Within DFT (r2SCAN), Al substituting for Sc at the coincidence interface of Al₃Sc(111) with N-terminated TiN(111) (1 antisite/0.87 nm², 1:4 surface-cell match, twist angle 0°, strain in TiN of -3.4% and -3.4%) (remark: not checked against measurements; an idealized interface, with no sites tried inside the TiN; may not be fully relaxed; the conductor would break within itself first) is found to have a surface segregation energy E_seg^surf relative to the antisite in bulk Al₃Sc, antisite on the Al₃Sc fracture surface (negative if bound) of -0.88 eV.

Within r²SCAN+rVV10 on rescaled rev-vdW-DF2 geometries, N absorbed interstitially just under the Al-terminated RuAl(100) surface (weakest-bound N at 9.8 atoms/nm² (7/cell), most stable subsurface site at depth ≤ 2.15 Å, others still adsorbed) (remark: the same calculation in rev-vdW-DF2 missed its lab check on pure metals) is found to have a ΔE vs. N(ads) of 1.39 eV.

Within DFT-PBEsol, YCo₂B₂ (I4/mmm) (remark: not checked against measurements) is found to have a specific Sharvin conductance, (001) plane of 0.715 ×10¹⁵ S/m², a specific Sharvin conductance, (100) plane of 0.438 ×10¹⁵ S/m², a specific Sharvin conductance, (110) plane of 0.488 ×10¹⁵ S/m², a specific Sharvin conductance, (101) plane of 0.499 ×10¹⁵ S/m², a specific Sharvin conductance, (111) plane of 0.497 ×10¹⁵ S/m² and a ⟨G/A⟩ in the ballistic limit, averaged over all plane normals of 0.548 ×10¹⁵ S/m².

Within PBE0-D3(BJ)//ωB97X-D3(BJ), the gas-phase ion-pair formation e⁻ + Mo(EtCp)(CO)2(NO) → Mo(EtCp)(CO)2⁺ (rearranged) + NO⁻ + e⁻ (remark: not checked against measurements; a ground state's spin is unsure) is found to have a thermochemical threshold at 0 K of 9.97 eV.

Within RPBE + Boltzmann transport, SrCu₂Si₂ (I4/mmm) (remark: the same calculation in r2SCAN missed its lab check) is found to have an electron mean free path in the a direction at 295 K, as the ρλ product over the electron-phonon resistivity of 11.8 nm, an EMFP at 295 K, ∥ c (ρλ product / phonon-limited resistivity) of 13.3 nm, a current-weighted average electronic mean free path in the a direction at 295 K of 12.3 nm and a c-axis electron mean free path at 295 K (current-weighted average) of 13.5 nm.

the Si-N cleavage reaction in the SiN_x wet etch by aqueous HF (model cluster Si(NHSiH₃)F₂-NHSiH₃) (microsolvated by 3 extra waters, 1 mol/L etchant, associative route) was studied in LC-ωPBE-D3(BJ)/SMD//B3LYP-D4 (remark: this method missed its lab check; no saddle was found, so a constrained structure stands in for it), where its Gibbs free energy of TS3 (Si-N bond cleavage) relative to the separated reactants at 25 °C equals 10.1 kJ/mol.

Within RPBE on rescaled rev-vdW-DF2 geometries, diffusion of subsurface H toward the stepped Ir(211) surface (9.6 H/nm² adlayer (7 per cell), initial state: weakest-bound atom at its most stable site up to 2.15 Å deep, final state: at its most stable surface site, others adsorbed throughout) (remark: not checked against measurements) is found to have an overall energy barrier without zero-point correction of 0.03 eV.

Within ωB97X-D3(BJ), gaseous Rh(Me-amd)(CO)2⁻ (doublet, anion of: dicarbonyl(N,N'-dimethylacetamidinato)rhodium) is found to have a ZPVE of 3.936 eV.

Within PBEsol ΔSCF on r²SCAN+rVV10 geometries, a surface O atom (bonded to Ga and In, and to O of the adsorbate; 2.3 Å below the adsorbate-free surface's top heavy atom) beside adsorbed atomic O on bare amorphous InGaZnO₄ substrate (0.86 nm⁻² coverage) (remark: its lab check passed, but had no case like this; one small patch, and a learned potential made the glass; a bond of the surface opens; less sure, as electrons probably drifted into a level that the hole pulls down) is found to have an E_B(O 1s) (adsorbate-free surface E_vac = 0, calibrated to one experimental line) of 538.00 eV and a ΔE_B(O 1s) relative to the substrate line of 1.91 eV.

gaseous CuFCl (name: chlorofluorocopper) was studied in binary-encounter-Bethe (BEB) theory on Hartree-Fock orbitals with an ωB97M-V threshold (remark: not checked against measurements; Hartree-Fock's electronic state may differ from DFT's), where its ionization rate constant K_iz for Maxwellian electrons at T_e = 2 eV equals 9e-17 m³/s, its ionization rate constant K_iz for Maxwellian electrons at T_e = 3 eV equals 9.2e-16 m³/s, its ionization rate constant K_iz for Maxwellian electrons at T_e = 5 eV equals 7e-15 m³/s and its ionization rate constant K_iz for Maxwellian electrons at T_e = 10 eV equals 4.1e-14 m³/s.

A Sn atom occupying a W lattice site (Sn_W) in tungsten trioxide (WO₃) (P2₁/c) was studied in DD-RSH-CAM, where its trap level E_t − E_v (2-/3-) equals 3.22 eV and its trap depth E_c − E_t (2-/3-) equals 0.67 eV.

The reaction InMe3 → InMe2* + Me* (InMe3 = trimethylindium) on OH-terminated amorphous Al₂O₃ (7.2 OH nm⁻²) (1.11 nm² supercell, gas pressure 10 Pa) was studied in transition-state theory on ωB97M-V//r²SCAN+rVV10 (remark: r2SCAN+rVV10 missed its lab check on sticking probabilities; includes a surface proton's move; one patch of a glass that a learned potential made; the slab has a lower form; with estimated vibrations), where its base-10 logarithm of the unimolecular rate constant from the adsorbed state in s⁻¹ at 250 °C equals 8.2.

Within one-shot HSE06 on r²SCAN+rVV10 orbitals and geometries, a vacuum-separated HfO₂ (001) slab containing 6 cation planes and constructed from the antipolar orthorhombic structure (space group Pbca) (indices based on a 10.0 × 5.2 × 5.0 Å unit cell, F substituted for 2 O per 52 Å² on each face, 2 F per O removed) (remark: not checked against measurements) is found to have a specific surface energy (mean of both faces, relative to the crystal and free HF and H2O at 0 K) of 0.18 J/m^2, an energy above the monoclinic bulk (space group P21/c), with HF and H₂O referenced to the free molecules at 0 K of 105.4 meV per cation, a ΔE_bulk of the parent phase relative to the m-phase (P21/c) of 56.9 meV per cation, a surface reaction energy for HF on the bare film, per O swapped for 2 F with H₂O eliminated (negative if downhill) of -2.557 eV and an ionisation energy minus that of the adsorbate-free film (taken from the bulk valence band edge, mean of both sides) of 1.27 eV.

Within hybrid DFT (HSE06), Sᵢ migration in β-silicon nitride (path: the lowest for long-range travel along one line, charge 0) (remark: not checked against measurements) is found to have a lowest eigenvalue of the saddle-point elastic dipole tensor relative to the orientation-averaged ground state (positive for lattice expansion) of -13.1 eV, a middle eigenvalue of ΔP = P_saddle − ⟨P_ground state⟩, with ⟨ ⟩ the average over orientations (positive for lattice expansion) of -1.2 eV and a highest principal value of the activation elastic dipole tensor (saddle point minus orientation-averaged ground state, positive for expansion) of 6.1 eV.

Within r²SCAN+rVV10, the etch step (*Ge)(*Si)(*SiCl)GeCl + Cl2(g) → (*Si)(*SiCl)GeCl2 + *GeCl (Cl2 breaking the Ge-Ge back bond) on (2×1)-reconstructed Si₀.₅Ge₀.₅(100) surface with each dimer atom terminated by one chlorine atom (at the Ge that starts bonded to Cl at 2.16, Si at 2.40, Si at 2.47 and Ge at 2.44 Å, whose 2.44 Å bond breaks, 1.22 nm² cell) (remark: one random arrangement of the alloy) is found to have a zero-point contribution to the activation barrier measured from the adsorbed reactant of -0.01 eV, a ΔE_ZPE of the transition state vs. separated reactants of 0.01 eV, a ΔZPE for reactant adsorption of 0.01 eV and a ΔE_ZPE for forming the product from the separated reactants of 0.03 eV.

The reaction HfCp(NMe2)3 → Hf(C5H5)(NMe2)2* + NMe2* (HfCp(NMe2)3 = (cyclopentadienyl)tris(dimethylamido)hafnium) at a full inhibitor layer of butanethiol (bound by BuSH → C4H9S* + ½ H2; 6.1 per nm²) on clean Cu(111) (1.48 nm² supercell, gas pressure 10 Pa) was studied in transition-state theory on rev-vdW-DF2//r²SCAN+rVV10 (remark: not checked against measurements; a surface atom is drawn up, over an unknown barrier; from a constrained structure, not a true saddle; includes a rearrangement of the surface; the inhibitors move aside, over an unknown barrier; with estimated vibrations), where its Arrhenius activation energy at 250 °C, relative to the adsorbed state equals 2.66 eV, its base-10 logarithm of the unimolecular rate constant from the adsorbed state in s⁻¹ at 250 °C equals -15.9 and its lg of the reactive collision probability at the surface at 250 °C equals -31.6.